DFT results

compound	symmetry	case	method	remark	result
Y2O2Te	I4/mmm	interstitial Y	r²SCAN with HSE06 band edges	further charges may be stable	ZPL (e⁻ capture at q = +3) 0.89 eV; relaxation energy E$_{rel}$ (electron capture, initial charge +3) 0.41 eV; ⟨ħω⟩ (e⁻ capture, initial q = +3) 30 meV; HR factor S, lower limit (e⁻ capture, charge state +3) 13.5; classical nonradiative multiphonon (NMP) barrier for electron capture in charge state +3 0.15 eV; emission peak energy for radiative electron capture in charge state +3 0.49 eV
Ta2O5	Pbam	neutral O vacancy, site 2a at 0 0 0, O-rich	r2SCAN	Another defect let the crystal relax to a form that is 4 meV per atom lower, so the crystal is unstable at 0 K, and these numbers are for the undistorted form	unrelaxed E$_{form}$ 6.96 eV; change in total magnetization 0.0 μB
CoGa$_{0.733}$Zr$_{0.267}$	#221	randomly substituted solid solution	r2SCAN	-	enthalpy of formation -0.23 eV/atom
orthorhombic inverse perovskite Ca$_{3}$SiO	#62	substitutional B impurity at the Si site (BSi)	r²SCAN with HSE06 band edges	-	unpaired-electron count n$_{unp}$ at a net charge of 0 1; unpaired-electron count n$_{unp}$ at a net charge of -1 0.00
monoclinic YP$_{3}$O$_{9}$(10$\bar{1}$) slab	#11	top layer 2 O, then 2 O, from the bulk band edges	r2SCAN	-	conduction band minimum below the vacuum level 2.12 eV
trigonal CdZnSe$_{2}$(11$\bar{2}$0) slab	#156	top layer CdZnSe$_{2}$, then CdZnSe$_{2}$	r²SCAN+rVV10	-	Δz of surface Cd (positive away from the slab center) -0.37 Å; Δz of surface Zn (positive away from the slab center) -0.60 Å
orthorhombic In$_{2}$TiO$_{5}$	#62	vacancy on the Ti sublattice (VTi)	r²SCAN with HSE06 band edges	-	unpaired-electron count n$_{unp}$ at a net charge of -2 0.00; unpaired-electron count n$_{unp}$ at a net charge of -4 0.00
tetragonal BaPr$_{2}$ZnO$_{5}$(101) slab	#140	top layer half a plane of O, then Pr	r2SCAN	4f levels left out	energy of occupied surface states above the valence band maximum 0.13 eV; unoccupied surface-state position below the conduction band edge 0.46 eV; directionally averaged tensile surface stress -0.3 N/m
monoclinic RbGaCr$_{2}$O$_{8}$	#12	substitutional Mg impurity at the Ga site (MgGa), in equilibrium with the phases into which the crystal would decompose	r²SCAN with HSE06 band edges	further charges may be stable	midgap formation energy 0.64 eV
monoclinic YAg$_{3}$P$_{2}$S$_{8}$(001) slab	#15	top layer S, then 2 S, P and S, from the bulk band edges	HSE06	-	ionization potential (IP) 7.19 eV
monoclinic HfO$_{2}$	-	Li–S complex ($\mathrm{Li_{i}}$–$\mathrm{S_{O}}$)	HSE06	S_O–Li_i(+7) may not be converged; the host may rearrange around S_O–Li_i(+7); a level of S_O–Li_i may be missing	metastable trap level E$_{t}$ − E$_{v}$ (7+/6+) 1.16 eV; metastable trap depth E$_{c}$ − E$_{t}$ (7+/6+) 4.53 eV
MgFe2O4	Cmcm	(001) surface, ending in MgO over O, from the bulk band edges	r²SCAN+U	-	ionization potential (IP) 6.42 eV
BaSe2	C2/c	-	r²SCAN+rVV10 with HSE06 band edges	-	Fermi-level limit for hole doping measured upward from the top of the valence band -0.31 eV; n-type doping limit below the CBM 0.15 eV
tetragonal In$_{2}$AsP	#115	substitutional Mg impurity at the In site (MgIn)	HSE06	-	trap level E$_{t}$ − E$_{v}$ (0/-) 0.02 eV; trap depth E$_{c}$ − E$_{t}$ (0/-) 0.86 eV
AgSnO(PO4)	No. 15	silver self-interstitial, in equilibrium with the phases into which the crystal would decompose	r²SCAN with HSE06 band edges	further charges may be stable	midgap formation energy 2.11 eV
SmCuO2	R-3m	(11-20) surface, ending in SmCuO2 over SmCuO2	r2SCAN	4f levels left out	energy of occupied surface states above the valence band maximum 0.50 eV; directionally averaged tensile surface stress -0.4 N/m
Ca3Pd2	R-3	(11-26) surface, ending in Ca (out of Ca3Pd) over Ca2Pd (out of Ca3Pd) and Ca3Pd4	r2SCAN	-	work function 2.71 eV
orthorhombic Na$_{2}$CuH$_{3}$	#64	Cu interstitial ($\mathrm{Cu_{i}}$), in equilibrium with the phases into which the crystal would decompose	r²SCAN with HSE06 band edges	-	midgap formation energy 1.91 eV
trigonal Ba$_{5}$Pt$_{2}$O$_{9}$	#150	-	r2SCAN	-	calculated smallest same-k valence-to-conduction gap with SOC 2.30 eV
orthorhombic CaVO$_{3}$	#62	-	r²SCAN+U	-	net magnetization 0.00 μB/atom
tetragonal MgAg2SiTe4	I-42m	silicon antisite on the magnesium site (Si_Mg)	r²SCAN+rVV10 with HSE06 band edges	further charges may be stable	unpaired-electron count n$_{unp}$ at a net charge of +1 1; unpaired-electron count n$_{unp}$ at a net charge of 0 0.00; unpaired-electron count n$_{unp}$ at a net charge of -2 0.00
Hf$_{0.743}$Zr$_{0.257}$S$_{2}$	#164	randomly substituted solid solution	r²SCAN+rVV10	-	alloy mixing energy E$_{mix}$ 0.4 meV per atom; interaction parameter Ω 0.007 eV per shared site; mass density 5.42 g/cm³; V/V$_{Vegard}$ − 1 0.0 %
orthorhombic ScAgZn$_{10}$	#47	-	r2SCAN	-	minimum Zn–Zn interatomic distance 2.43 Å; nearest-neighbour Ag–Zn distance 2.81 Å; nearest-neighbour Sc–Zn distance 3.00 Å
rhombohedral Ba$_{2}$CaC$_{6}$O$_{6}$N$_{6}$(01$\bar{1}$5) slab	#148	top layer O, then O and N, from the bulk band edges	HSE06	-	ionization potential (IP) 7.16 eV